{"formula": "monoclinic W2ReS3Se3", "sg": "Cm", "xc": "HSE06+D3(BJ)", "density of states within about 0.2 eV of the Fermi energy [states/eV per atom]": 0.261}
{"formula": "WC-type ZrSe", "sg": "P-6m2", "case": "(11-20) surface, 5.3 Å film", "xc": "MS-PBEl", "density of states within about 0.2 eV of the Fermi energy [states/eV per atom]": 0.890}
{"formula": "tetragonal SrAuP(100) surface", "sg": "I4_1md", "case": "8.5 Å slab", "xc": "r²SCAN+D3(BJ)", "density of states within about 0.2 eV of the Fermi energy [states/eV per atom]": 0.368}
{"formula": "monoclinic HfNb3C2N2(010) surface", "sg": "Cm", "case": "7.7 Å slab", "xc": "optB88-vdW", "density of states within about 0.2 eV of the Fermi energy [states/eV per atom]": 0.492}
{"formula": "rhombohedral Ti2RhNiSb2", "sg": "R3m", "xc": "PBEsol+SOC", "density of states within about 0.2 eV of the Fermi energy [states/eV per atom]": 0.905}
{"formula": "rhombohedral YScAsTe(11-20) surface", "sg": "R3m", "case": "6.0 Å slab", "xc": "PBEsol", "density of states within about 0.2 eV of the Fermi energy [states/eV per atom]": 0.627}
{"formula": "tetragonal YVGe", "sg": "P4/nmm", "xc": "LDA", "density of states within about 0.2 eV of the Fermi energy [states/eV per atom]": 1.219, "maximum local spin moment [Bohr magnetons]": 0.000}
{"formula": "trigonal CoCuSnBi(11-20) surface", "sg": "P3m1", "case": "6.1 Å slab", "xc": "r2SCAN", "density of states within about 0.2 eV of the Fermi energy [states/eV per atom]": 0.779}
{"formula": "monoclinic Au6Ag2Zn3(100) surface", "sg": "C2/m", "case": "4.6 Å slab", "xc": "PBEsol", "density of states within about 0.2 eV of the Fermi energy [states/eV per atom]": 0.267}
{"formula": "tetragonal V5Cr4Zn", "sg": "P4/mmm", "xc": "r²SCAN+rVV10", "density of states within about 0.2 eV of the Fermi energy [states/eV per atom]": 0.832}
{"formula": "orthorhombic Hf3Mo2Pd", "sg": "Cmmm", "xc": "PBEsol", "density of states within about 0.2 eV of the Fermi energy [states/eV per atom]": 0.988, "Voigt–Reuss–Hill shear modulus [GPa]": 61.97, "Hill-averaged Young's modulus [GPa]": 166.0, "Poisson's ratio (Hill)": 0.339, "vL (polycrystal) [km s⁻¹]": 4.403, "isotropic aggregate VS [km s⁻¹]": 2.173}
{"formula": "orthorhombic Sc2SbSe(001) surface", "sg": "Pmmn", "case": "13.8 Å slab", "xc": "v2-sregTM", "density of states within about 0.2 eV of the Fermi energy [states/eV per atom]": 0.533}
{"formula": "Pt4Pd4Bi", "sg": "I4/mmm", "xc": "HSE06", "density of states within about 0.2 eV of the Fermi energy [states/eV per atom]": 0.666}
{"formula": "AuBi", "sg": "Fm-3m", "case": "(110) surface, 14.4 Å film", "xc": "HSE06", "density of states within about 0.2 eV of the Fermi energy [states/eV per atom]": 0.417}
{"formula": "cubic MgZrPd2(110) surface", "sg": "Fm-3m", "case": "9.2 Å slab", "xc": "r2SCAN", "remark": "doubtful", "density of states within about 0.2 eV of the Fermi energy [states/eV per atom]": 0.647}
{"formula": "tetragonal Ni5GeS2", "sg": "I4/mmm", "case": "2D sheet, thickness 1 layer", "xc": "r²SCAN+rVV10", "density of states within about 0.2 eV of the Fermi energy [states/eV per atom]": 0.617}
{"formula": "ZrAu2Ga", "sg": "Fm-3m", "xc": "HSE06", "remark": "doubtful", "density of states within about 0.2 eV of the Fermi energy [states/eV per atom]": 0.274}
{"formula": "rhombohedral Ti2TaNbC3(11-20) surface", "sg": "R3m", "case": "7.7 Å slab", "xc": "HSE06", "density of states within about 0.2 eV of the Fermi energy [states/eV per atom]": 0.317}
{"formula": "rhombohedral CoAuSn4", "sg": "R-3m", "xc": "HSE06", "density of states within about 0.2 eV of the Fermi energy [states/eV per atom]": 0.345}
{"formula": "tetragonal SrAu2Al2", "sg": "P4/nmm", "xc": "N12", "density of states within about 0.2 eV of the Fermi energy [states/eV per atom]": 0.438}
{"formula": "U2SbN2", "sg": "I4/mmm", "xc": "PBEsol", "density of states within about 0.2 eV of the Fermi energy [states/eV per atom]": 1.602, "spin polarisation near the Fermi level [%]": 98.06, "maximum local spin moment [Bohr magnetons]": 1.166}
{"formula": "tetragonal Ta5Fe(101) surface", "sg": "P4/mmm", "case": "12.1 Å slab", "xc": "r²SCAN+rVV10", "density of states within about 0.2 eV of the Fermi energy [states/eV per atom]": 0.901, "spin polarisation near the Fermi level [%]": -2.75, "maximum local spin moment [Bohr magnetons]": 1.837}
{"formula": "Ta4NbMo5", "sg": "P4/mmm", "case": "(110) surface, 9.0 Å film", "xc": "optB88-vdW", "remark": "doubtful", "density of states within about 0.2 eV of the Fermi energy [states/eV per atom]": 0.810}
{"formula": "Sc2Zr2Ag", "sg": "I4/mmm", "case": "(110) surface, 9.0 Å film", "xc": "v2-sregTM", "density of states within about 0.2 eV of the Fermi energy [states/eV per atom]": 1.447}